DFT results

Q: What does DFT-r2SCAN give for sodium diffusion by exchange with a vacancy in ZrN (No. 225) (occupying the Zr lattice site, associated with a missing Zr atom)?
A: The QTAIM charge of Na in the ground-state configuration is 0.82 e, the magnetic moment of Na in the lowest-energy state is 0.0 Bohr magnetons, the ground-state relaxation volume is -3.3 Å^3 and the minimum Na-N distance in the ground state is 2.36 angstrom.